First-principles data

crystal	case	functional	remark	reaction energy (each species adsorbed separately) [eV]
reaction Mo(acac)2* + O* → Mo(acac)* + CH3C(O)2CHC(CH3)O* on Mo(110)	acac: acetylacetonate	rev-vdW-DF2	this method puts whole depositions too far uphill	1.64